Calculated properties

Within SCAN, Sr2BiTaO6 (space group C2/m) (on the lattice of Ba2BiTaO6) is found to have a hole eff. mass (directional harmonic avg.) of 0.504 mₑ.

Within r²SCAN, Sr4Zr4O11 (space group Amm2) (remark: doubtful) is found to have a hole eff. mass (directional harmonic avg.) of 0.972 mₑ.

Lu2Te3 (space group R-3m) was studied in rev-vdW-DF2 (remark: doubtful), where its hole eff. mass (directional harmonic avg.) equals 0.281 mₑ.

LaCu2BiO2Se2 (space group P4mm) was studied in r2SCAN+SOC, where its hole eff. mass (directional harmonic avg.) equals 0.973 mₑ.

Within GGA-PBEsol, MgBe3Se4 (space group P-43m) is found to have a hole eff. mass (directional harmonic avg.) of 0.428 mₑ, a GH of 34.29 GPa, a Hill-averaged Young's modulus of 88.34 GPa, a stiffness matrix element C11 of 103.0 GPa and a stiffness matrix element C12 of 52.68 GPa.

Within r2SCAN+rVV10, PbBiSbTe4 (space group P21/m) is found to have a hole eff. mass (directional harmonic avg.) of 0.172 mₑ.

Within BEEF-vdW, PbCd2SSe2 (space group Imm2) (remark: doubtful) is found to have a hole eff. mass (directional harmonic avg.) of 1.341 mₑ.

Within optB88-vdW, InAlO3 (space group R3c) (-1% biaxial strain in the (0001) plane) is found to have a hole eff. mass (directional harmonic avg.) of 2.309 mₑ.